scalar-relativistic r2SCAN gives an isolated neutral Ca–Cd atom pair (lowest-lying electronic state obtained) a HOMO energy at 0.25 Å of -3.86 eV, a HOMO energy at 0.3 Å of -5.10 eV, a HOMO energy at 0.35 Å of -6.07 eV, a HOMO energy at 0.4 Å of -3.30 eV, a HOMO energy at 0.45 Å of -1.12 eV and a HOMO energy at 0.5 Å of -3.32 eV.